First-principles data

MACE-MPA-0 (machine-learned potential) predicts that monoclinic titanium orthosilicate [C2, #5] has an incompressibility of 33 GPa.
MACE-MPA-0 (machine-learned potential) gives CuCd2Al [Pm] an incompressibility of 58 GPa.